We ran PBEsol on Cu₇In₆ [R-3m, no. 166] and found that its K_0 is 95 GPa.